r²SCAN predicts that silver carbide (Ag3C) (P6_322) has a calculated E_gap of 0.00 eV. HSEsol gives Sr4PBiS (I4mm) a calculated E_gap of 0.97 eV. GGA-PBEsol predicts that ordered Ta0.5Nb0.5W3 (P4/mmm) has a calculated E_gap of 0.00 eV. r²SCAN gives C10HgMn2O10 (P-1) (+4.5% (010) biaxial strain, out-of-plane dimension fixed) a calculated E_gap of 3.09 eV.